Computed values

crystal & symmetry & case & theory & remark & result \\
\hline
TaTe4Zr & P-3m1 & +1.5% [11-20] uniaxial strain & rev-vdW-DF2 & - & cell length a 3.803 Å; length of lattice vector c 13.43 Å; density 7.662 g/cc; mean nearest-neighbour distance 2.851 Å; d_min(Zr–first shell) 2.883 Å; first-shell Zr bond distance (max.) 2.890 Å \\
O9SW2 & Cmmm & under an applied pressure of 6 GPa & GGA-PBE & - & cell length a 7.200 Å; cell length b 11.59 Å; length of lattice vector c 3.734 Å; density 5.797 g/cc; mean nearest-neighbour distance 1.763 Å; d_min(O–first shell) 1.601 Å \\
Co2FeNi2Ru & Pm & +2% [010] uniaxial strain & GGA-PBE & - & cell length a 4.369 Å; cell length b 2.589 Å; length of lattice vector c 6.192 Å; density 9.300 g/cc; mean nearest-neighbour distance 2.508 Å; d_min(Fe–first shell) 2.536 Å \\
IrRh2Sn & I4/mmm & +2.4% uniaxial strain along [001] & r²SCAN & - & cell length a 3.955 Å; length of lattice vector c 7.879 Å; density 13.92 g/cc; mean nearest-neighbour distance 2.791 Å; d_min(Rh–first shell) 2.791 Å; first-shell Rh bond distance (max.) 2.797 Å \\
Br3ClO10Pb6W2 & Amm2 & +2% [001] uniaxial strain & GGA-PBE & - & cell length a 11.29 Å; cell length b 5.710 Å; length of lattice vector c 13.85 Å; density 7.615 g/cc; mean nearest-neighbour distance 2.276 Å; d_min(W–first shell) 1.734 Å \\
Fe5NiO8 & R-3m & +0.5% biaxial strain in the (0001) plane & GGA-PBE & not the ground state & cell length a 5.990 Å; length of lattice vector c 14.64 Å; density 5.101 g/cc; mean nearest-neighbour distance 1.962 Å; d_min(Fe–first shell) 1.915 Å; first-shell Fe bond distance (max.) 2.075 Å \\
ScGe2SbTe5 & P3m1 & +1% biaxial strain in the (0001) plane & rev-vdW-DF2 & - & cell length a 4.257 Å; length of lattice vector c 16.91 Å; density 5.942 g/cc; mean nearest-neighbour distance 2.940 Å; d_min(Sb–first shell) 2.982 Å; first-shell Sb bond distance (max.) 3.274 Å \\
Li2NbO6Ta & R-3 & -1% [11-20] uniaxial strain & GGA-PBEsol & - & cell length a 5.158 Å; length of lattice vector c 13.77 Å; density 6.059 g/cc; mean nearest-neighbour distance 1.976 Å; d_min(O–first shell) 1.974 Å; first-shell O bond distance (max.) 1.987 Å \\
InGa4AlP6 & Cm & +1.5% biaxial strain in the (100) plane & GGA-PBEsol & - & cell length a 20.05 Å; cell length b 3.943 Å; length of lattice vector c 6.499 Å; density 3.921 g/cc; mean nearest-neighbour distance 2.376 Å; d_min(Ga–first shell) 2.334 Å \\
Ge2HfZr & Cmmm & under an applied pressure of 5 GPa & r²SCAN & - & cell length a 3.905 Å; cell length b 4.931 Å; length of lattice vector c 7.552 Å; density 9.476 g/cc; mean nearest-neighbour distance 2.709 Å; mean bond length between the Hf site and its 4 nearest neighbours 2.701 Å \\
HfZr & Cmmm & - & GGA-PBE & - & cell length a 3.204 Å; cell length b 5.306 Å; length of lattice vector c 5.322 Å; density 9.900 g/cc; mean nearest-neighbour distance 3.099 Å; d_min(Hf–first shell) 3.099 Å \\
Hf2S8TiZr & P2/m & (001) plane strained biaxially by -3% & PBE+D3(BJ) & - & cell length a 5.970 Å; cell length b 3.449 Å; length of lattice vector c 11.49 Å; density 5.283 g/cc; mean nearest-neighbour distance 2.473 Å; d_min(S–first shell) 2.425 Å \\
PtSe10Sn4 & P-3m1 & +3% [11-20] uniaxial strain & r²SCAN+rVV10 & - & cell length a 3.816 Å; length of lattice vector c 29.81 Å; density 6.334 g/cc; mean nearest-neighbour distance 2.662 Å; d_min(Pt–first shell) 2.527 Å; first-shell Pt bond distance (max.) 2.554 Å \\
CuHf2Ni & Amm2 & (001) plane strained biaxially by +0.5% & GGA-PBEsol & - & cell length a 4.086 Å; cell length b 3.242 Å; length of lattice vector c 9.762 Å; density 12.31 g/cc; mean nearest-neighbour distance 2.620 Å; d_min(Cu–first shell) 2.554 Å \\
Fe2MnNi5Pt4 & P4mm & -3% [001] uniaxial strain & GGA-PBEsol & - & cell length a 3.797 Å; length of lattice vector c 10.29 Å; density 13.89 g/cc; mean nearest-neighbour distance 2.518 Å; d_min(Pt–first shell) 2.598 Å; first-shell Pt bond distance (max.) 2.685 Å \\
AsGaInP & R3m & - & GGA-PBE & - & cell length a 4.135 Å; length of lattice vector c 40.70 Å; density 4.801 g/cc; mean nearest-neighbour distance 2.479 Å \\